Hf substituting for Ba (site 1 of 2) in BaTiO3 (C2221) (1 in 6) was studied in r2SCAN, where its substitution energy equals 2.35 eV.

A Mn substitutional on Ru in RuW2Ta2 (I4/mmm, No. 139) (1 out of 5) was studied in r2SCAN (remark: doubtful: a missing or small moment may come from starting with too little spin, or none), where its substitution energy equals 0.54 eV.

Within HSE06, a Ge substitutional on Al in AlPt2TiSr (I-4m2, No. 119) (1 out of 5) is found to have a substitution energy of 0.44 eV.

Within r²SCAN+rVV10, a Pd substitutional on Co in CoRu5MoW (Amm2, No. 38) (1 out of 4) (remark: doubtful: it includes the strain energy of another functional's geometry) is found to have a substitution energy of -0.35 eV.

A Na substitutional on Ca in AlCa3O (Pm-3m, No. 221) (1 out of 24) was studied in SOGGA (remark: doubtful), where its substitution energy equals 1.20 eV.

Within BEEF-vdW, a Sn substitutional on Ga (next to 8 Ga and 4 Hf) in Ga6ZrHf (P4/mmm, No. 123) (1 out of 24) (remark: doubtful: it includes the strain energy of another functional's geometry) is found to have a substitution energy of 1.04 eV.

Ge substituting for Ga in InGaAl2O6 (R3m) (1 in 4) was studied in PBEsol, where its substitution energy equals 2.08 eV.

Within PET-OMAD-S (machine-learned potential), Ta substituting for Mo in W7Mo (R-3m) (1 in 4) is found to have a substitution energy of -0.31 eV.